Simulation summary

Within PET-OMat-S (machine-learned potential), tetragonal Ti2Fe2RhCuAl2 [P-4m2] (remark: without LO-TO splitting) is found to have a highest-frequency Γ mode without LO–TO splitting of 379 1/cm.

Within rVV10, tetragonal C4H12I2CuN20 [P4nc] (remark: without LO-TO splitting) is found to have a highest-frequency Γ mode without LO–TO splitting of 3446 1/cm.